Calculations on Hf2SrBaO6 (P4/mmm, tetragonal) (P4/mmm ordering, 67% unlike pairs) with rev-vdW-DF2 (remark: doubtful: it includes the strain energy of another functional's geometry) yield a total energy minus that of the P4/mmm configuration in which 33% of pairs are unlike of 2.098 meV per atom.